First-principles data

InGaZnO4 (amorphous, quench rate = 270 K/ps), Ga atom (with a share of the trapped electrons; neighbours O at 1.83, 1.84 and 1.91 Å; nearest metal Ga at 2.45 Å; 1.44 Å from the defect) at an O vacancy (charge 0; the missing O was bonded to 1 In and 2 Ga; nearest metals Ga at 1.4 Å, Ga at 1.5 Å, In at 2.3 Å, In at 3.3 Å and In at 3.7 Å) | r²SCAN (remark: not checked against measurements; a learned potential made the glass; includes a lasting rearrangement of the glass; with the core hole its sign may differ) | Ga 1s binding energy shift in the initial-state approximation, relative to the Ga mean in the pristine film: 0.08 eV | change in the atom's initial-state Ga 1s binding energy on introducing the defect: 0.39 eV
non-crystalline Ga2O3, Ga atom (bonded to 4 O; to 5 O without the defect; 2.97 Å from the defect) at an O vacancy (charge +2; the missing O was bonded to 3 Ga; nearest metals Ga at 2.0 Å, Ga at 2.1 Å, Ga at 2.7 Å, Ga at 3.0 Å and Ga at 3.0 Å) | r²SCAN (remark: not checked against measurements; a learned potential made the glass; without the cell's charged background, about 0.2 eV higher per unit of positive charge; with the core hole its sign may differ) | Ga 1s binding energy shift in the initial-state approximation, relative to the Ga mean in the pristine film: 0.43 eV | change in the atom's initial-state Ga 1s binding energy on introducing the defect: 0.49 eV
amorphous In-Ga-Zn-O (In:Ga:Zn = 1:3:6), Ga atom (bonded to 4 O; 3.54 Å from the defect) at an O vacancy holding one H (charge +1; as H on metal; the missing O was bonded to 2 Ga and 1 Zn; nearest metals Ga at 1.8 Å, Zn at 2.3 Å, Ga at 2.3 Å, Zn at 3.1 Å and Ga at 3.1 Å) | r²SCAN (remark: not checked against measurements; a learned potential made the glass; without the cell's charged background, about 0.2 eV higher per unit of positive charge; with the core hole its sign may differ) | Ga 1s binding energy shift in the initial-state approximation, relative to the Ga mean in the pristine film: 0.10 eV | change in the atom's initial-state Ga 1s binding energy on introducing the defect: 0.06 eV
amorphous In-Ga mixed oxide with a molar In-to-Ga ratio of 1:5, Ga atom (bonded to 4 O; 3.94 Å from the defect) at interstitial H (charge -1; as H on metal; nearest metals Ga at 1.6 Å, In at 2.5 Å, Ga at 3.0 Å, Ga at 3.2 Å and Ga at 3.5 Å) | r²SCAN (remark: not checked against measurements; a learned potential made the glass; usually not the lowest form at this charge; without the cell's charged background, about 0.2 eV higher per unit of positive charge; with the core hole its sign may differ) | Ga 1s binding energy shift in the initial-state approximation, relative to the Ga mean in the pristine film: -0.34 eV | change in the atom's initial-state Ga 1s binding energy on introducing the defect: -0.02 eV
amorphous In-Ga-Zn-O (In:Ga:Zn = 2:3:1), Ga atom (bonded to 5 O; 2.46 Å from the defect) at interstitial H (charge -1; as a hydroxyl; nearest metals Ga at 2.3 Å, Ga at 2.4 Å, Ga at 2.5 Å, In at 2.5 Å and In at 2.8 Å) | r²SCAN (remark: not checked against measurements; a learned potential made the glass; it may ionize in a larger cell; metals trap two of the electrons, and in HSE06 such forms are almost never as stable as charge +1; without the cell's charged background, about 0.2 eV higher per unit of positive charge; with the core hole its sign may differ) | Ga 1s binding energy shift in the initial-state approximation, relative to the Ga mean in the pristine film: 0.00 eV | change in the atom's initial-state Ga 1s binding energy on introducing the defect: 0.06 eV
amorphous In-Ga-Zn-O (In:Ga:Zn = 2:1:1), Ga atom (bonded to 5 O; 3.90 Å from the defect) at an O vacancy (charge 0; the missing O was bonded to 4 In; nearest metals In at 1.7 Å, In at 1.9 Å, In at 2.4 Å, In at 2.7 Å and In at 3.6 Å) | r²SCAN (remark: not checked against measurements; a learned potential made the glass; with the core hole its sign may differ) | Ga 1s binding energy shift in the initial-state approximation, relative to the Ga mean in the pristine film: -0.18 eV | change in the atom's initial-state Ga 1s binding energy on introducing the defect: 0.18 eV
amorphous In-Ga-Zn-O (In:Ga:Zn = 5:1:6), Ga atom (bonded to 4 O; 3.29 Å from the defect) at an O vacancy holding one H (charge -1; as H on metal; the missing O was bonded to 4 In; nearest metals In at 1.7 Å, In at 2.2 Å, In at 2.3 Å, In at 2.6 Å and In at 3.7 Å) | r²SCAN (remark: not checked against measurements; a learned potential made the glass; it may ionize in a larger cell; metals trap two of the electrons, and in HSE06 such forms are almost never as stable as charge +1; without the cell's charged background, about 0.2 eV higher per unit of positive charge; with the core hole its sign may differ) | Ga 1s binding energy shift in the initial-state approximation, relative to the Ga mean in the pristine film: -0.23 eV | change in the atom's initial-state Ga 1s binding energy on introducing the defect: 0.04 eV
amorphous In-Ga-Zn-O (In:Ga:Zn = 1:1:2), Ga atom (bonded to 4 O; 3.72 Å from the defect) at an O vacancy holding one H (charge -1; as H on metal; the missing O was bonded to 1 In, 1 Ga and 2 Zn; nearest metals Zn at 1.9 Å, Zn at 1.9 Å, In at 2.5 Å, Ga at 2.9 Å and In at 3.4 Å) | r²SCAN (remark: not checked against measurements; a learned potential made the glass; it may ionize in a larger cell; metals trap two of the electrons, and in HSE06 such forms are almost never as stable as charge +1; includes a lasting rearrangement of the glass; without the cell's charged background, about 0.2 eV higher per unit of positive charge; with the core hole its sign may differ) | Ga 1s binding energy shift in the initial-state approximation, relative to the Ga mean in the pristine film: 0.00 eV | change in the atom's initial-state Ga 1s binding energy on introducing the defect: 0.09 eV
amorphous In-Ga-Zn-O (In:Ga:Zn = 1:3:2), Ga atom (bonded to 4 O; 3.72 Å from the defect) at interstitial H (charge -1; as H on metal; nearest metals Zn at 1.7 Å, Zn at 1.7 Å, Ga at 2.8 Å, Ga at 3.0 Å and Ga at 3.4 Å) | r²SCAN (remark: not checked against measurements; a learned potential made the glass; usually not the lowest form at this charge; without the cell's charged background, about 0.2 eV higher per unit of positive charge; with the core hole its sign may differ) | Ga 1s binding energy shift in the initial-state approximation, relative to the Ga mean in the pristine film: -0.06 eV | change in the atom's initial-state Ga 1s binding energy on introducing the defect: 0.04 eV
amorphous Ga-Zn mixed oxide with a molar Ga-to-Zn ratio of 5:1, Ga atom (bonded to 5 O; 3.72 Å from the defect) at an O vacancy holding two H (charge 0; as two H on metals; the missing O was bonded to 3 Ga; nearest metals Ga at 1.6 Å, Ga at 2.0 Å, Ga at 2.1 Å, Ga at 3.5 Å and Ga at 3.5 Å) | r²SCAN (remark: not checked against measurements; a learned potential made the glass; with the core hole its sign may differ) | Ga 1s binding energy shift in the initial-state approximation, relative to the Ga mean in the pristine film: -0.33 eV | change in the atom's initial-state Ga 1s binding energy on introducing the defect: -0.39 eV
amorphous In-Ga mixed oxide with a molar In-to-Ga ratio of 1:1, Ga atom (neighbours O at 1.90, 1.92, 1.94 and 1.97 Å; H at 1.68 Å; nearest metal Ga at 3.11 Å; 1.68 Å from the defect) at an O vacancy holding two H (charge 0; as two H on metals; the missing O was bonded to 1 In and 2 Ga; nearest metals Ga at 1.8 Å, In at 2.1 Å, Ga at 2.9 Å, Ga at 3.0 Å and Ga at 3.3 Å) | r²SCAN (remark: not checked against measurements; a learned potential made the glass; includes a lasting rearrangement of the glass; with the core hole its sign may differ) | Ga 1s binding energy shift in the initial-state approximation, relative to the Ga mean in the pristine film: -0.21 eV | change in the atom's initial-state Ga 1s binding energy on introducing the defect: -0.13 eV
amorphous In-Ga-Zn-O (In:Ga:Zn = 3:1:1), Ga atom (bonded to 4 O; 3.84 Å from the defect) at interstitial H (charge -1; as H on metal; nearest metals In at 1.8 Å, In at 2.2 Å, Ga at 2.6 Å, In at 2.8 Å and In at 3.4 Å) | r²SCAN (remark: not checked against measurements; a learned potential made the glass; usually not the lowest form at this charge; includes a lasting rearrangement of the glass; without the cell's charged background, about 0.2 eV higher per unit of positive charge; with the core hole its sign may differ) | Ga 1s binding energy shift in the initial-state approximation, relative to the Ga mean in the pristine film: 0.36 eV | change in the atom's initial-state Ga 1s binding energy on introducing the defect: 0.03 eV